formula; case; functional; remark; result
CH2NH* → CH2* + NH* on the Si-terminated (10-11) surface of hexagonal MoSi2; -; RPBE//rev-vdW-DF2; -; "reaction barrier measured from the adsorbed reactant 1.44 eV; TS energy vs. gas-phase reactant 0.11 eV"
Ga-doped Ge (Fd-3m, 8.1×10²⁰ cm⁻³, 1.85 at.% substitutional Ga); neutral dopants on a regular lattice, r2SCAN cell of the dopant-free crystal, SOC off, L valley used for the CBM; TASK on r2SCAN geometries; "not checked against measurements; the band edge that is followed isn't the host's outermost in this method"; calculated undoped host band gap 0.786 eV